{"compound": "ordered Mg0.5Zn0.5O", "space_group": "Pmc21, no. 26", "system": "negative charge carriers (e⁻)", "method": "HSE06 + SOC", "Seebeck coefficient S at T = 600 K and doping concentration 1e+18 cm⁻³ [μV/K]": -437, "Seebeck coefficient S at T = 600 K and doping concentration 1e+19 cm⁻³ [μV/K]": -244, "Seebeck coefficient S at T = 600 K and doping concentration 1e+20 cm⁻³ [μV/K]": -87}
{"compound": "Ca4Sb2S", "space_group": "I-42d, no. 122", "system": "negative charge carriers (e⁻)", "method": "r2SCAN + SOC", "remark": "The undoped crystal's own electrons and holes change the coefficient by 10 μV/K or more up to 10¹⁸ per cm³ at 900 K, and the second set's often at heavier doping and lower temperature too. Those values hang on the gap, and on giving electrons and holes the same relaxation time. r2SCAN usually makes a gap too narrow. HSE06 gives these bands a gap of 1.60 eV", "Seebeck coefficient S at T = 600 K and doping concentration 1e+18 cm⁻³ [μV/K]": -730, "Seebeck coefficient S at T = 600 K and doping concentration 1e+19 cm⁻³ [μV/K]": -532, "Seebeck coefficient S at T = 600 K and doping concentration 1e+20 cm⁻³ [μV/K]": -339, "Seebeck coefficient S at T = 600 K and doping concentration 1e+21 cm⁻³ [μV/K]": -167}
{"compound": "SrZnO2", "space_group": "Pnma", "system": "holes", "method": "HSE06 + SOC", "Seebeck coefficient S at T = 600 K and doping concentration 1e+18 cm⁻³ [μV/K]": 758, "Seebeck coefficient S at T = 600 K and doping concentration 1e+19 cm⁻³ [μV/K]": 559, "Seebeck coefficient S at T = 600 K and doping concentration 1e+20 cm⁻³ [μV/K]": 361, "Seebeck coefficient S at T = 600 K and doping concentration 1e+21 cm⁻³ [μV/K]": 168}
{"compound": "PrOBr", "space_group": "P4/nmm, no. 129", "system": "hole-type charge carriers", "method": "r2SCAN + SOC", "Seebeck coefficient S at T = 600 K and doping concentration 1e+18 cm⁻³ [μV/K]": 743, "Seebeck coefficient S at T = 600 K and doping concentration 1e+19 cm⁻³ [μV/K]": 545, "Seebeck coefficient S at T = 600 K and doping concentration 1e+20 cm⁻³ [μV/K]": 348, "Seebeck coefficient S at T = 600 K and doping concentration 1e+21 cm⁻³ [μV/K]": 163}
{"compound": "KCuThS3", "space_group": "Cmcm, no. 63", "system": "hole-type charge carriers", "method": "r2SCAN + SOC", "Seebeck coefficient S at T = 600 K and doping concentration 1e+18 cm⁻³ [μV/K]": 758, "Seebeck coefficient S at T = 600 K and doping concentration 1e+19 cm⁻³ [μV/K]": 560, "Seebeck coefficient S at T = 600 K and doping concentration 1e+20 cm⁻³ [μV/K]": 364, "Seebeck coefficient S at T = 600 K and doping concentration 1e+21 cm⁻³ [μV/K]": 184}
{"compound": "ZrTi2Ni9", "space_group": "R-3m, no. 166", "system": "hole-type charge carriers", "method": "HSE06 + SOC", "Seebeck coefficient S at T = 600 K and doping concentration 1e+18 cm⁻³ [μV/K]": 3, "Seebeck coefficient S at T = 600 K and doping concentration 1e+19 cm⁻³ [μV/K]": 3, "Seebeck coefficient S at T = 600 K and doping concentration 1e+20 cm⁻³ [μV/K]": 4, "Seebeck coefficient S at T = 600 K and doping concentration 1e+21 cm⁻³ [μV/K]": 18}
{"compound": "AgNbS3", "space_group": "Cmcm", "system": "holes", "method": "HSE06 + SOC", "Seebeck coefficient S at T = 600 K and doping concentration 1e+18 cm⁻³ [μV/K]": 140, "Seebeck coefficient S at T = 600 K and doping concentration 1e+19 cm⁻³ [μV/K]": 285, "Seebeck coefficient S at T = 600 K and doping concentration 1e+20 cm⁻³ [μV/K]": 134, "Seebeck coefficient S at T = 600 K and doping concentration 1e+21 cm⁻³ [μV/K]": 51}
{"compound": "Cu2HgSnTeSe3", "space_group": "Cm, no. 8", "system": "negative charge carriers (e⁻)", "method": "r2SCAN + SOC", "remark": "The undoped crystal's own electrons and holes change the coefficient by 10 μV/K or more up to 10¹⁹ per cm³ at 300 K, up to 10¹⁹ at 600 K and up to 10²⁰ at 900 K, and the second set's often at heavier doping and lower temperature too. Those values hang on the overlap, and on giving electrons and holes the same relaxation time. r2SCAN can close a real gap", "Seebeck coefficient S at T = 600 K and doping concentration 1e+18 cm⁻³ [μV/K]": -42, "Seebeck coefficient S at T = 600 K and doping concentration 1e+19 cm⁻³ [μV/K]": -56, "Seebeck coefficient S at T = 600 K and doping concentration 1e+20 cm⁻³ [μV/K]": -85}
{"compound": "ordered Bi2Se0.5S2.5", "space_group": "C2/m, no. 12", "system": "negative charge carriers (e⁻)", "method": "HSE06 + SOC", "Seebeck coefficient S at T = 600 K and doping concentration 1e+18 cm⁻³ [μV/K]": -358, "Seebeck coefficient S at T = 600 K and doping concentration 1e+19 cm⁻³ [μV/K]": -291, "Seebeck coefficient S at T = 600 K and doping concentration 1e+20 cm⁻³ [μV/K]": -125}
{"compound": "MgTiN2", "space_group": "Pnma, no. 62", "system": "hole-type charge carriers", "method": "r2SCAN + SOC", "remark": "The undoped crystal's own electrons and holes change the coefficient by 10 μV/K or more up to 10¹⁸ per cm³ at 900 K, and the second set's often at heavier doping and lower temperature too. Those values hang on the gap, and on giving electrons and holes the same relaxation time. r2SCAN usually makes a gap too narrow. HSE06 gives these bands a gap of 1.65 eV", "Seebeck coefficient S at T = 600 K and doping concentration 1e+18 cm⁻³ [μV/K]": 492, "Seebeck coefficient S at T = 600 K and doping concentration 1e+19 cm⁻³ [μV/K]": 297, "Seebeck coefficient S at T = 600 K and doping concentration 1e+20 cm⁻³ [μV/K]": 125}
{"compound": "Y2MgPtO6", "space_group": "P21/c, no. 14", "system": "hole-type charge carriers", "method": "r2SCAN + SOC", "Seebeck coefficient S at T = 600 K and doping concentration 1e+18 cm⁻³ [μV/K]": 718, "Seebeck coefficient S at T = 600 K and doping concentration 1e+19 cm⁻³ [μV/K]": 520, "Seebeck coefficient S at T = 600 K and doping concentration 1e+20 cm⁻³ [μV/K]": 325, "Seebeck coefficient S at T = 600 K and doping concentration 1e+21 cm⁻³ [μV/K]": 148}
{"compound": "Tl3BSe3", "space_group": "P21/m, no. 11", "system": "hole-type charge carriers", "method": "r2SCAN + SOC", "remark": "The undoped crystal's own electrons and holes change the coefficient by 10 μV/K or more up to 10¹⁸ per cm³ at 900 K, and the second set's often at heavier doping and lower temperature too. Those values hang on the gap, and on giving electrons and holes the same relaxation time. r2SCAN usually makes a gap too narrow. HSE06 gives these bands a gap of 1.10 eV", "Seebeck coefficient S at T = 600 K and doping concentration 1e+18 cm⁻³ [μV/K]": 570, "Seebeck coefficient S at T = 600 K and doping concentration 1e+19 cm⁻³ [μV/K]": 373, "Seebeck coefficient S at T = 600 K and doping concentration 1e+20 cm⁻³ [μV/K]": 187, "Seebeck coefficient S at T = 600 K and doping concentration 1e+21 cm⁻³ [μV/K]": 69}
{"compound": "Ba2HfTiO6", "space_group": "P4mm", "system": "holes", "method": "r2SCAN + SOC", "Seebeck coefficient S at T = 600 K and doping concentration 1e+18 cm⁻³ [μV/K]": 724, "Seebeck coefficient S at T = 600 K and doping concentration 1e+19 cm⁻³ [μV/K]": 526, "Seebeck coefficient S at T = 600 K and doping concentration 1e+20 cm⁻³ [μV/K]": 329, "Seebeck coefficient S at T = 600 K and doping concentration 1e+21 cm⁻³ [μV/K]": 144}
{"compound": "CdAlCl4", "space_group": "P-1, no. 2", "system": "negative charge carriers (e⁻)", "method": "HSE06 + SOC", "Seebeck coefficient S at T = 600 K and doping concentration 1e+18 cm⁻³ [μV/K]": -549, "Seebeck coefficient S at T = 600 K and doping concentration 1e+19 cm⁻³ [μV/K]": -353, "Seebeck coefficient S at T = 600 K and doping concentration 1e+20 cm⁻³ [μV/K]": -169, "Seebeck coefficient S at T = 600 K and doping concentration 1e+21 cm⁻³ [μV/K]": -39}
{"compound": "BaMg(CO3)2", "space_group": "R-3m, no. 166", "system": "hole-type charge carriers", "method": "r2SCAN + SOC", "Seebeck coefficient S at T = 600 K and doping concentration 1e+18 cm⁻³ [μV/K]": 693, "Seebeck coefficient S at T = 600 K and doping concentration 1e+19 cm⁻³ [μV/K]": 495, "Seebeck coefficient S at T = 600 K and doping concentration 1e+20 cm⁻³ [μV/K]": 299, "Seebeck coefficient S at T = 600 K and doping concentration 1e+21 cm⁻³ [μV/K]": 124}
{"compound": "KNaSe", "space_group": "Pnma, no. 62", "system": "hole-type charge carriers", "method": "HSE06 + SOC", "Seebeck coefficient S at T = 600 K and doping concentration 1e+18 cm⁻³ [μV/K]": 701, "Seebeck coefficient S at T = 600 K and doping concentration 1e+19 cm⁻³ [μV/K]": 503, "Seebeck coefficient S at T = 600 K and doping concentration 1e+20 cm⁻³ [μV/K]": 308, "Seebeck coefficient S at T = 600 K and doping concentration 1e+21 cm⁻³ [μV/K]": 130}
{"compound": "Mg6TiO8", "space_group": "Fm-3m, no. 225", "system": "hole-type charge carriers", "method": "r2SCAN + SOC", "Seebeck coefficient S at T = 600 K and doping concentration 1e+18 cm⁻³ [μV/K]": 855, "Seebeck coefficient S at T = 600 K and doping concentration 1e+19 cm⁻³ [μV/K]": 657, "Seebeck coefficient S at T = 600 K and doping concentration 1e+20 cm⁻³ [μV/K]": 458, "Seebeck coefficient S at T = 600 K and doping concentration 1e+21 cm⁻³ [μV/K]": 260}
{"compound": "BiCuOTe", "space_group": "P4/nmm, no. 129", "system": "negative charge carriers (e⁻)", "method": "HSE06 + SOC", "Seebeck coefficient S at T = 600 K and doping concentration 1e+18 cm⁻³ [μV/K]": -71, "Seebeck coefficient S at T = 600 K and doping concentration 1e+19 cm⁻³ [μV/K]": -191, "Seebeck coefficient S at T = 600 K and doping concentration 1e+20 cm⁻³ [μV/K]": -184, "Seebeck coefficient S at T = 600 K and doping concentration 1e+21 cm⁻³ [μV/K]": -70}
{"compound": "Mg5CdS6", "space_group": "C2/m, no. 12", "system": "negative charge carriers (e⁻)", "method": "r2SCAN + SOC", "Seebeck coefficient S at T = 600 K and doping concentration 1e+18 cm⁻³ [μV/K]": -554, "Seebeck coefficient S at T = 600 K and doping concentration 1e+19 cm⁻³ [μV/K]": -357, "Seebeck coefficient S at T = 600 K and doping concentration 1e+20 cm⁻³ [μV/K]": -173, "Seebeck coefficient S at T = 600 K and doping concentration 1e+21 cm⁻³ [μV/K]": -47}
{"compound": "Zr3Ni2Pd2Sb4", "space_group": "Pm, no. 6", "system": "negative charge carriers (e⁻)", "method": "HSE06 + SOC", "Seebeck coefficient S at T = 600 K and doping concentration 1e+18 cm⁻³ [μV/K]": -21, "Seebeck coefficient S at T = 600 K and doping concentration 1e+19 cm⁻³ [μV/K]": -21, "Seebeck coefficient S at T = 600 K and doping concentration 1e+20 cm⁻³ [μV/K]": -23, "Seebeck coefficient S at T = 600 K and doping concentration 1e+21 cm⁻³ [μV/K]": -32}
{"compound": "Pb2Bi2Se5", "space_group": "P-3m1, no. 164", "system": "negative charge carriers (e⁻)", "method": "HSE06 + SOC", "Seebeck coefficient S at T = 600 K and doping concentration 1e+18 cm⁻³ [μV/K]": -199, "Seebeck coefficient S at T = 600 K and doping concentration 1e+19 cm⁻³ [μV/K]": -198, "Seebeck coefficient S at T = 600 K and doping concentration 1e+20 cm⁻³ [μV/K]": -79}
{"compound": "BaH2TeO2F4", "space_group": "Pmn21", "system": "electrons", "method": "HSE06 + SOC", "remark": "The electrons are so heavy that they may hop rather than move in bands, which the calculation assumes", "Seebeck coefficient S at T = 600 K and doping concentration 1e+18 cm⁻³ [μV/K]": -801, "Seebeck coefficient S at T = 600 K and doping concentration 1e+19 cm⁻³ [μV/K]": -602, "Seebeck coefficient S at T = 600 K and doping concentration 1e+20 cm⁻³ [μV/K]": -404, "Seebeck coefficient S at T = 600 K and doping concentration 1e+21 cm⁻³ [μV/K]": -202}
{"compound": "G-type La2Si2O7", "system": "hole-type charge carriers", "method": "r2SCAN + SOC", "remark": "The holes are so heavy that they may hop rather than move in bands, which the calculation assumes", "Seebeck coefficient S at T = 600 K and doping concentration 1e+18 cm⁻³ [μV/K]": 805, "Seebeck coefficient S at T = 600 K and doping concentration 1e+19 cm⁻³ [μV/K]": 607, "Seebeck coefficient S at T = 600 K and doping concentration 1e+20 cm⁻³ [μV/K]": 409, "Seebeck coefficient S at T = 600 K and doping concentration 1e+21 cm⁻³ [μV/K]": 211}
{"compound": "NaDyS2", "space_group": "R-3m, no. 166", "system": "negative charge carriers (e⁻)", "method": "HSE06", "Seebeck coefficient S at T = 600 K and doping concentration 1e+18 cm⁻³ [μV/K]": -619, "Seebeck coefficient S at T = 600 K and doping concentration 1e+19 cm⁻³ [μV/K]": -422, "Seebeck coefficient S at T = 600 K and doping concentration 1e+20 cm⁻³ [μV/K]": -230, "Seebeck coefficient S at T = 600 K and doping concentration 1e+21 cm⁻³ [μV/K]": -80}
{"compound": "hexagonal CuSe", "system": "hole-type charge carriers", "method": "r2SCAN + SOC", "remark": "The undoped crystal's own electrons and holes change the coefficient by 10 μV/K or more up to 10²¹ per cm³ at 300 K, up to 10²¹ at 600 K and up to 10²¹ at 900 K, and the second set's often at heavier doping and lower temperature too. Those values hang on the overlap, and on giving electrons and holes the same relaxation time. r2SCAN can close a real gap", "Seebeck coefficient S at T = 600 K and doping concentration 1e+18 cm⁻³ [μV/K]": 16, "Seebeck coefficient S at T = 600 K and doping concentration 1e+19 cm⁻³ [μV/K]": 16, "Seebeck coefficient S at T = 600 K and doping concentration 1e+20 cm⁻³ [μV/K]": 16, "Seebeck coefficient S at T = 600 K and doping concentration 1e+21 cm⁻³ [μV/K]": 14}
{"compound": "Ta2CrB2", "space_group": "P4/mbm", "system": "electrons", "method": "r2SCAN + SOC", "remark": "The undoped crystal's own electrons and holes change the coefficient by 10 μV/K or more up to 10²¹ per cm³ at 300 K, up to 10²¹ at 600 K and up to 10²¹ at 900 K, and the second set's often at heavier doping and lower temperature too. Those values, of which some even have their sign reversed, hang on the overlap, and on giving electrons and holes the same relaxation time. r2SCAN can close a real gap", "Seebeck coefficient S at T = 600 K and doping concentration 1e+18 cm⁻³ [μV/K]": 5, "Seebeck coefficient S at T = 600 K and doping concentration 1e+19 cm⁻³ [μV/K]": 5, "Seebeck coefficient S at T = 600 K and doping concentration 1e+20 cm⁻³ [μV/K]": 4, "Seebeck coefficient S at T = 600 K and doping concentration 1e+21 cm⁻³ [μV/K]": -12}
{"compound": "LiSrB3S6", "space_group": "Cc, no. 9", "system": "negative charge carriers (e⁻)", "method": "HSE06 + SOC", "Seebeck coefficient S at T = 600 K and doping concentration 1e+18 cm⁻³ [μV/K]": -740, "Seebeck coefficient S at T = 600 K and doping concentration 1e+19 cm⁻³ [μV/K]": -541, "Seebeck coefficient S at T = 600 K and doping concentration 1e+20 cm⁻³ [μV/K]": -342, "Seebeck coefficient S at T = 600 K and doping concentration 1e+21 cm⁻³ [μV/K]": -141}
{"compound": "AgCd2GaO4", "space_group": "I-42m", "system": "electrons", "method": "r2SCAN + SOC", "remark": "The undoped crystal's own electrons and holes change the coefficient by 10 μV/K or more up to 10¹⁹ per cm³ at 300 K, up to 10¹⁹ at 600 K and up to 10²⁰ at 900 K, and the second set's often at heavier doping and lower temperature too. Those values hang on the overlap, and on giving electrons and holes the same relaxation time. r2SCAN can close a real gap. HSE06 gives these bands a gap of 1.07 eV", "Seebeck coefficient S at T = 600 K and doping concentration 1e+18 cm⁻³ [μV/K]": -58, "Seebeck coefficient S at T = 600 K and doping concentration 1e+19 cm⁻³ [μV/K]": -62, "Seebeck coefficient S at T = 600 K and doping concentration 1e+20 cm⁻³ [μV/K]": -56}
{"compound": "zircon-type YAsO4", "system": "hole-type charge carriers", "method": "r2SCAN + SOC", "Seebeck coefficient S at T = 600 K and doping concentration 1e+18 cm⁻³ [μV/K]": 832, "Seebeck coefficient S at T = 600 K and doping concentration 1e+19 cm⁻³ [μV/K]": 634, "Seebeck coefficient S at T = 600 K and doping concentration 1e+20 cm⁻³ [μV/K]": 436, "Seebeck coefficient S at T = 600 K and doping concentration 1e+21 cm⁻³ [μV/K]": 246}
{"compound": "AuSnAs", "space_group": "C2", "system": "holes", "method": "r2SCAN + SOC", "remark": "The undoped crystal's own electrons and holes change the coefficient by 10 μV/K or more up to 10¹⁹ per cm³ at 300 K, up to 10²⁰ at 600 K and up to 10²⁰ at 900 K, and the second set's often at heavier doping and lower temperature too. Those values, of which some even have their sign reversed, hang on the gap, and on giving electrons and holes the same relaxation time. r2SCAN usually makes a gap too narrow. HSE06 gives these bands a gap of 0.14 eV", "Seebeck coefficient S at T = 600 K and doping concentration 1e+18 cm⁻³ [μV/K]": -41, "Seebeck coefficient S at T = 600 K and doping concentration 1e+19 cm⁻³ [μV/K]": 8, "Seebeck coefficient S at T = 600 K and doping concentration 1e+20 cm⁻³ [μV/K]": 152, "Seebeck coefficient S at T = 600 K and doping concentration 1e+21 cm⁻³ [μV/K]": 69}
{"compound": "BaCdPF", "space_group": "P4/nmm", "system": "electrons", "method": "r2SCAN + SOC", "Seebeck coefficient S at T = 600 K and doping concentration 1e+18 cm⁻³ [μV/K]": -467, "Seebeck coefficient S at T = 600 K and doping concentration 1e+19 cm⁻³ [μV/K]": -273, "Seebeck coefficient S at T = 600 K and doping concentration 1e+20 cm⁻³ [μV/K]": -106}
{"compound": "Sr7H12Cl2", "space_group": "P-6, no. 174", "system": "negative charge carriers (e⁻)", "method": "r2SCAN + SOC", "Seebeck coefficient S at T = 600 K and doping concentration 1e+18 cm⁻³ [μV/K]": -787, "Seebeck coefficient S at T = 600 K and doping concentration 1e+19 cm⁻³ [μV/K]": -588, "Seebeck coefficient S at T = 600 K and doping concentration 1e+20 cm⁻³ [μV/K]": -390, "Seebeck coefficient S at T = 600 K and doping concentration 1e+21 cm⁻³ [μV/K]": -193}